Formula; System; Functional; Remark; E_slab+ads − E_slab − E_ads,free [eV]
Mn2(CO)10 on hydroxylated α-cristobalite SiO2(101) with 4.9 Q3 silanols per nm²; associative (non-dissociative) adsorption at 0.61 nm⁻²; rev-vdW-DF2//r2SCAN+rVV10; the same calculation in r2SCAN+rVV10 missed its lab check; -0.55